Simulation summary

Within OFR2, LaMgNO in Pca2$_1$ is found to have a computed band gap of 1.6 eV.
zinc-blende SiGe in F-43m (-1.2% uniaxial strain along [001]) was studied in LDA, where its computed band gap equals 0.3 eV. In the lab, Si0.5Ge0.5 (alloy, amorphous) shows an optical gap of 1.45 eV (film, hydrogenated a-Si,Ge:H, about 50 at.% Ge, glow discharge, Tauc plot).
Ti$_4$Se$_6$TeS in P1 (lattice parameters set to Mo$_4$Se$_6$TeS values) was studied in r²SCAN+D3(BJ), where its computed band gap equals 0.0 eV.
Within HSE06, lead zirconate in P2$_1$/m ([010] axis strained uniaxially by -1.2%) is found to have a computed band gap of 3.8 eV.